Simulation summary

formula & system & theory & length of the new Si-Cl bond in the product [Å] \\
\hline
Si(100) 2×1 with both atoms of every dimer bearing one Cl & etch step (*Si)2(*SiCl)SiCl + Cl(g) → (*Si)2SiCl2 + *SiCl• (Cl• breaking the Si-Si dimer bond; biaxially strained by +2%), periodic surface cell, 1.23 nm² in area & r²SCAN+rVV10 & 2.07 \\